Simulation summary

Within HSE06, YHfTaO6 (Cc) is found to have a calculated VBM–CBM gap of 5.80 eV.
WLaC (P4/nmm) was studied in PBE, where its calculated VBM–CBM gap equals 0.00 eV.
Tl3SbTe3 (R3m) was studied in HSEsol, where its calculated VBM–CBM gap equals 0.68 eV.
RbNbWO6 (Ima2) was studied in GW (G₀W₀@r²SCAN), where its calculated VBM–CBM gap equals 4.47 eV.